Simulation summary

Within RPBE on r2SCAN+rVV10 geometries, Bi (single atom) / free-standing pristine 1L 1H-WSe<sub>2</sub> (remark: not checked against measurements; assumes that the spin changes freely) is found to have a barrier to pass through the sheet from where it lands of 7.09 eV.

Within r2SCAN ΔSCF on r2SCAN+rVV10 geometries, a Cl atom (bonded to 2 Ru of the surface) of reacted MoO2Cl2 (split into ClMoO2 (on O and Ru) and Cl (on Ru)) on Ru(0001) with a quarter monolayer of atomic oxygen adsorbed at hcp hollows in a (2×2) arrangement (coverage 0.99 per nm²) (remark: not checked against measurements; other products may be lower) is found to have a core-level Cl 2p3/2 binding-energy shift (relative to Cl bonded to Mo in gaseous MoO2Cl2, after adding the adsorbate-free surface's work function) of -3.08 eV, an initial-state part of the Cl 2p3/2 shift (relative to Cl bonded to Mo in gaseous MoO2Cl2, after adding the adsorbate-free surface's work function) of -0.13 eV and a final-state (screening) part of the Cl 2p3/2 shift (relative to Cl bonded to Mo in gaseous MoO2Cl2, after adding the adsorbate-free surface's work function) of -2.95 eV.

Randomly placed W atoms on Ta sites in TaC (space group Fm-3m) (2.9 per 100 lattice sites, or 6% of the Ta sites) was studied in r2SCAN on PBEsol geometries, where its rough share of the projected density of states at the Fermi level (on Ta) equals 77 %, its rough share of the projected density of states at the Fermi level (on C) equals 15 % and its rough share of the projected density of states at the Fermi level (on W) equals 8 %.

the reaction Mo((CH3)3CN)* → Mo(CH3C(CH2)(CH3)N)* + H* on Si-terminated tetragonal MoSi2(112) was studied in rev-vdW-DF2 (remark: this method missed its lab check; the barrier may be too low, as DFT didn't follow the whole path), where its activation barrier from the adsorbed reactant equals 1.04 eV.

Within r2SCAN ΔSCF on r2SCAN+rVV10 geometries, a surface Mo atom (bonded to 10 Mo, and to W and Cl of the adsorbate; level with the adsorbate-free surface's top heavy atom; one of 2 alike) beside the adsorbed product of the step WCl5 → WCl4* + Cl* on uncovered (110) face of molybdenum (coverage 0.89 per nm²) (remark: its lab check passed, but had no case like this; the product may have lower forms) is found to have a core-level Mo 3d5/2 binding energy (from the Fermi level, calibrated to one measured line) of 227.67 eV, a core-level Mo 3d5/2 binding-energy shift (relative to the substrate's own line) of -0.23 eV, an initial-state part of the Mo 3d5/2 shift (relative to the substrate's own line) of -0.25 eV and a final-state (screening) part of the Mo 3d5/2 shift (relative to the substrate's own line) of 0.02 eV.

A Ga atom (with a share of the trapped electrons; neighbours O at 1.85, 1.88 and 1.91 Å; nearest metal Zn at 2.72 Å; 1.71 Å from the defect) at an O vacancy (charge 0; the missing O was bonded to 1 In, 1 Ga and 2 Zn; nearest metals Ga at 1.7 Å, Zn at 1.8 Å, Zn at 1.9 Å, In at 2.6 Å and Ga at 3.3 Å) in In-Ga-Zn oxide (amorphous, 3:1:2 metal atomic ratio) was studied in HSE06 on r2SCAN geometries (remark: such values missed their lab check; a learned potential made the glass), where its quadrupole coupling C_Q of ⁷¹Ga equals 11.4 MHz and its field-gradient asymmetry η equals 0.44.

Within LAK on r2SCAN geometries, an O atom (bonded to 1 Ga and 3 Zn; 3.26 Å from the defect) at interstitial H (charge -1; as H on metal; nearest metals Zn at 1.6 Å, Zn at 1.7 Å, In at 2.9 Å, In at 3.1 Å and Zn at 3.3 Å) in amorphous In-Ga-Zn oxide (In:Ga:Zn = 2:1:3) (remark: such values missed their lab check; a learned potential made the glass; usually not the lowest form at this charge) is found to have a quadrupole coupling C_Q of ¹⁷O of 1.42 MHz.

Cl migration by the interstitial mechanism in PtAl2 (space group Fm-3m) (at the highest saddle for diffusion in three dimensions, Cl next to 2 Al and 2 Pt, host Al displaced off the lattice sites) was studied in r2SCAN, where its vibrational energy ħω of Cl in the fixed host (lower of two modes across the path) equals 20 meV and its vibrational energy ħω of Cl in the fixed host (higher of two modes across the path) equals 38 meV.

Within r2SCAN, a substitutional Ir dopant (Ir<sub>Ge</sub>) in Ge-I (net spin 0 μB at charge +1 and 1 μB at charge 0) (remark: such energies were too low in their lab check) is found to have a vertical emission energy if radiative (electron capture at charge +1) of 0.29 eV, a vertical photoionization energy (electron release from charge 0) of 0.33 eV, a vertical emission energy if radiative (hole capture at charge 0) of 0.12 eV and a vertical photoionization energy (hole release from charge +1) of 0.16 eV.

an isolated pair of neutral Sc and Ir atoms (lowest electronic state found) was studied in scalar-relativistic r2SCAN, where its energy of the next electron configuration found above the lowest (0.3 Å apart) equals 0.44 eV, its energy of the next electron configuration found above the lowest (0.35 Å apart) equals 0.63 eV, its energy of the next electron configuration found above the lowest (0.4 Å apart) equals 0.83 eV, its energy of the next electron configuration found above the lowest (0.45 Å apart) equals 0.75 eV, its energy of the next electron configuration found above the lowest (0.5 Å apart) equals 0.01 eV and its energy of the next electron configuration found above the lowest (0.6 Å apart) equals 0.88 eV.

the asymmetric 52.2° grain boundary (3 -4 0)/(2 -11 10) (Σ75) in fcc Ag was studied in r2SCAN + Landauer transport (remark: this method missed its lab check; a form of nearly equal energy has another resistance; a lower structure may exist; may depend on the cell's size; may not be converged), where its specific resistance equals 0.181 fΩ m², its mean electron reflection probability (incident from the (3 -4 0) grain) equals 14.2 %, its mean electron reflection probability (incident from the (2 -11 10) grain) equals 13.9 % and its Landauer conductance per area equals 0.7756 ×10¹⁵ S/m².

A vacancy of Si in diamond cubic Si (space group Fd-3m) (charge +1, spin 1/2, about D2d symmetry, nucleus: Si with 3 Si at 2.34 to 2.40 Å, with the most spin, mean of 4 alike) was studied in DD-PBE0 on HSE06 geometries (remark: the ground state is unsure; may not be the lowest state of this charge; not fully relaxed; not the lowest state that a search found; the isotropic part lacks core polarization), where its isotropic ²⁹Si hyperfine coupling a equals -102 MHz and its axial ²⁹Si hyperfine coupling b (A∥ = a + 2b) equals -15.6 MHz.

the gas-phase dissociation MoF2Cl4 → MoFCl4 + F was studied in ωB97M-V//ωB97X-D3(BJ) (remark: not checked against measurements), where its bond dissociation energy at 0 K equals 2.64 eV.

β1-Ni<sub>3</sub>Si was studied in HSE06 (remark: not checked against measurements; this method has a lower state, which isn't used), where its ballistic conductance per area (across the (001) plane) equals 0.221 ×10¹⁵ S/m², its ballistic conductance per area (across the (110) plane) equals 0.233 ×10¹⁵ S/m², its ballistic conductance per area (across the (111) plane) equals 0.233 ×10¹⁵ S/m² and its ballistic conductance per area (mean over all planes) equals 0.230 ×10¹⁵ S/m².

the displacement of H<sub>2</sub>O from [In(H<sub>2</sub>O)<sub>6</sub>]³⁺ by C<sub>2</sub>H<sub>3</sub>N<sub>3</sub> to form [In(C<sub>2</sub>H<sub>3</sub>N<sub>3</sub>)(H<sub>2</sub>O)<sub>5</sub>]³⁺ in aqueous solution (ligand, in any protonation state: 1,2,3-triazole) was studied in ωB97M-V/C-PCM//B3LYP-D4 with no outer waters (remark: the same calculation in ωB97M-V/SMD missed its lab check), where its log10 of the binding constant at 25 °C equals 4.2.

An ordered monolayer of the carboxylic acid C9H18O2 (R-COOH → RCOO* + ½ H2, R = octyl) on clean Cu(111) single-crystal surface (3.64 molecules per nm², 1 per cell) was studied in r2SCAN+rVV10 on rev-vdW-DF2 geometries (remark: not checked against measurements), where its reaction energy per molecule (from the uncoated surface and the gas, negative if favourable) equals -1.41 eV and its work function of the uncoated surface equals 4.95 eV.

Within r2SCAN, an O atom (bonded to 2 In and 1 Ga; 2.26 Å from the defect) at an O vacancy (charge +2; the missing O was bonded to 1 In and 2 Ga; nearest metals Ga at 2.3 Å, In at 2.5 Å, Ga at 2.6 Å, In at 3.1 Å and In at 3.6 Å) in In-Ga-Zn oxide (amorphous, 2:1:1 metal atomic ratio) (remark: such values missed their lab check; a learned potential made the glass) is found to have a quadrupole coupling C_Q of ¹⁷O of 5.66 MHz and a field-gradient asymmetry η of 0.57.

Within HSE06 on r2SCAN geometries, a Ga atom (bonded to 4 O; 3.53 Å from the defect) at an O vacancy (charge +2; the missing O was bonded to 3 Ga; nearest metals Ga at 1.7 Å, Ga at 2.0 Å, Ga at 2.0 Å, Ga at 3.0 Å and Ga at 3.5 Å) in amorphous Ga<sub>2</sub>O<sub>3</sub> (remark: such values missed their lab check; a learned potential made the glass; includes a lasting rearrangement of the glass) is found to have a quadrupole coupling C_Q of ⁷¹Ga of 24.5 MHz.

a shorted capacitor of tetragonal (P4mm) BaTiO3 (001) between Ru-ended RuAl(001) electrodes (17 cation planes thick, ending in BaO, CsCl-type RuAl strained to fit the film, abrupt single-domain model) was studied in RPBE on r2SCAN+rVV10 geometries (remark: the same calculation in HSE06 missed its lab check; the electrode is strained by up to 5.9%; carriers spilled into the film in r2SCAN+rVV10, so barriers and fields reflect a pinned band edge, not the interface), where its electron barrier (interface that the polarization points away from) equals 0.01 eV, its electron barrier (interface that the polarization points toward) equals -0.19 eV, its hole barrier (interface that the polarization points away from) equals 1.90 eV and its hole barrier (interface that the polarization points toward) equals 2.09 eV.

Within HSE06, Zn replacing B in c-BP (μi = μi(pure element) for every species) (remark: not checked against measurements) is found to have a formation energy with Fermi level in mid gap of 2.94 eV, a most stable charge with Fermi level in mid gap of -1 e, a formation energy with Fermi level at valence band top (charge 0) of 3.45 eV and a formation energy with Fermi level at valence band top (charge -1) of 3.92 eV.

the polar Pca2₁ phase of HfO<sub>2</sub> with 3.12 cat.% Sc and 3.12 cat.% Ta (stress-free, one quasi-random Hf30ScTaO64 cell, single domain, axis 1 the long one and 3 along the polarization as counted from fluorite) was studied in r2SCAN+rVV10 (remark: not checked against measurements), where its elastic constant C11 equals 407 GPa, its elastic constant C22 equals 417 GPa, its elastic constant C33 equals 406 GPa, its elastic constant C23 equals 134 GPa, its elastic constant C13 equals 118 GPa and its elastic constant C12 equals 156 GPa.

Within r2SCAN-D4//ωB97X-D3(BJ), the gas-phase dissociative ionization e⁻ + acnac → CH3NCCHC(O)CH3⁺ + CH3 + 2 e⁻ (parent molecule: the neutral radical of the 4-methylamino-3-penten-2-onato ligand) (remark: not checked against measurements) is found to have a thermochemical threshold energy at 0 K of 9.52 eV.

Within HSE06 ΔSCF on r2SCAN+rVV10 geometries, an O atom (in ClH2OSi; bonded to H and Si; accepting an H bond from O, donating an H bond to O) of the adsorbed product of the step O-SiHCl2* + H2O → O-SiHCl(OH)* + HCl (earlier: SiHCl3 binds at O-H and loses Cl as HCl) on α-cristobalite SiO<sub>2</sub> (101) with silanol number α<sub>OH</sub> = 4.9 nm⁻² (single silanols) (coverage 0.61 per nm²) (remark: its lab check passed, but had no case like this; the product may have lower forms) is found to have a core-level O 1s binding energy (from the vacuum level of the adsorbate-free surface, calibrated to one measured line) of 538.45 eV and a core-level O 1s binding-energy shift (relative to the substrate's own line) of 0.50 eV.

Within r2SCAN, interstitial He diffusion in W (space group Im-3m) (at the highest saddle for diffusion in three dimensions, He next to 3 W) is found to have a Bader charge of He of -0.20 e and a Bader volume of He of 3.2 Å³.